O atom in an interstitial site of the asymmetric 70° (10 -6 -4 1)/(8 -6 -2 -9) GB in hcp Ru, site ranked 3 of 137 from the most stable by a learned potential, 0.99 solute atoms per nm²
functional: RPBE
remark: not checked against measurements
segregation energy E<sub>seg</sub>, referenced to the lowest-energy site in bulk Ru (negative means segregation is favorable): -2.29 eV